Formula & Symmetry & Case & Theory & Remark & min. optical phonon freq. at Γ (imag. as negative) [1/cm] \\
\hline
WPd4 & R-3m & - & DFT (PBEsol) & - & 54.81 \\
Al$_{3}$GaP$_{3}$Sb & P3m1 & - & r2SCAN meta-GGA & - & 55.32 \\
rutile-type IrO$_{2}$ & - & -1% uniaxial strain parallel to [100] & HSE06 hybrid DFT & - & 191.1 \\
PbTe & P6$_{3}$/mmc & +0.8% uniaxial strain parallel to [11$\bar{2}$0] & DFT (PBEsol) & doubtful: the smearing may have much effect on the result & 32.66 \\